DFT results

[r2SCAN] monoclinic Mo3W2 (space group C2/m, no. 12), (100)-oriented surface, thickness t = 12.9 Å (remark: doubtful: it includes the strain energy of another functional's geometry): surface formation energy = 3.2 J m⁻²
[MS2] orthorhombic Al4As3P (space group Pmm2, no. 25), neutral antisite arsenic on the aluminum sublattice (As_Al) (next to 2 As and 2 P), 32 atoms/cell: calculated largest E_g near the Fermi energy = 0.625 eV, calculated energy of the lowest unoccupied state relative to the highest occupied state = 0.408 eV
[PBE] monoclinic GeSi (space group Cm, no. 8), boron substituting for silicon (B_Si) (site 3 of 5), substituted fraction x = 1/15: cell parameter a = 13.05 angstrom, b-axis lattice constant = 3.909 angstrom, unit cell dimension c = 9.610 angstrom, doped-site bond distance d_avg, averaged over the 4 nearest neighbours = 2.102 angstrom, change in cell volume per atom = -3.120 %
[PET-OMat-S (machine-learned potential)] monoclinic In3N8Sc3Y2 (space group Pm, no. 6): aggregate shear-wave velocity V_S = 4.109 km s⁻¹, Debye temperature from elastic constants = 577.7 K